Simulation summary

| Compound | Case | Method | Remark | Trap energy ET − EV for the 0/-1 transition, with respect to the Si0.75Ge0.25 valence band [eV] | Trap level (0/-1) below EC of Si0.75Ge0.25 [eV] | 0/-1 trap level above the valence band edge of amorphous SiO2 [eV] | Thermodynamic transition level (0/-1), energy below the conduction band minimum of amorphous SiO2 [eV] | Trap energy ET − EV for the -1/-2 transition, with respect to the Si0.75Ge0.25 valence band [eV] | Trap level (-1/-2) below EC of Si0.75Ge0.25 [eV] |
|---|---|---|---|---|---|---|---|---|---|
| V_Si near the interface of SiO2 on a strain-relaxed Si0.75Ge0.25(001) substrate | 1.2 Å into the Si0.75Ge0.25 from interface 1, at a site bonded to 1 Ge + 1 O + 2 Si | HSE06 | one site in one model; includes a wider rearrangement of the stack; its rebonding leaves an atom further out short of a bond; not converged with the cell's size; this method missed its lab check | 0.88 | 0.12 | 5.04 | 2.43 | 0.98 | 0.03 |